DFT-r2SCAN run on Ti3NbNi2 in Fmm2 finished: min. optical phonon freq. at Γ (imag. as negative) = 137.2 cm-1
DFT-PBEsol run on PtAl4Si in R-3m finished: min. optical phonon freq. at Γ (imag. as negative) = 96.38 cm-1, ρ_ab (phonon-limited, 300 K) = 11.70 μΩ cm, phonon-limited resistivity along the c axis at 300 K = 27.52 μΩ cm, dimensionless electron–phonon coupling λ_el-ph = 0.469, mean free path of electrons at 300 K = 9.601 nm